First-principles data

Crystal  System  Theory  Remark  Result
non-crystalline HfSiO4  reaction Si-O + HCl → Si-Cl + H-O of one molecule with one Si-O bond, for one representative 1.62 Å Si–O bond, attacked Si coordinated by 4 O, leaving O by 2 Si, Si–O–Si angle 138°  rev-vdW-DF2 on r2SCAN+rVV10 geometries  barely checked against measurements; a learned potential made the glass; other bonds change too; probably about 0.2 eV too low, to judge by coupled cluster on molecules; the search is unsure in glasses with a metal; includes the molecule's move from another atom, where it may react more easily; the attacked bond doesn't fully break  activation energy relative to the molecule's lowest-energy state next to the bond 0.87 eV
amorphous Y2Si2O7  reaction Si-O + HF → Si-F + H-O of one molecule with one Si-O bond, at one 1.64 Å bond picked as typical, with the attacked Si bonded to 4 O, and the leaving O to 2 Si at an angle of 134° to the bond  PBE0-D3(BJ) on r2SCAN+rVV10 geometries  barely checked against measurements; a learned potential made the glass; other bonds change too; probably about 0.2 eV too low, to judge by coupled cluster on molecules; the search is unsure in glasses with a metal; includes the molecule's move from another atom, where it may react more easily; leaves out any barrier to the bond's final parting  activation energy relative to the molecule's lowest-energy state next to the bond 0.22 eV
H-terminated Si(110) (one H per surface Si atom)  etch step (*Si)(*SiH)Si(OH)2 + H2O(g) + NH3(g) → (*SiH)Si(OH)3 + *SiH + NH3(g) (H2O breaking the Si-Si back bond, with NH3 as the proton's relay; once the site has reacted with 1 H2O), simulation cell of 1.25 nm²  RPBE//r2SCAN+rVV10  r2SCAN+rVV10 missed its lab check on barriers; the saddle covers only part of the step  reaction barrier measured from the adsorbed initial state 0.67 eV; transition-state energy relative to the separated reactants 0.22 eV; reverse activation energy relative to the adsorbed products 1.40 eV
hydrogenated amorphous silicon, with 10% H (modelled as H12Si108)  reaction Si-H + NH3 → Si-NH2 + H2 of one molecule with one Si-H bond, at one 1.5 Å bond picked as typical, with the attacked Si bonded to H at 1.50, Si at 2.35, Si at 2.36 and Si at 2.36 Å, and the leaving H to 1 Si  r2SCAN on r2SCAN+rVV10 geometries  barely checked against measurements; a learned potential made the glass; probably about 0.2 eV too low, to judge by coupled cluster on molecules; the highest of 2 saddles  activation energy relative to the molecule's lowest-energy state next to the bond 0.37 eV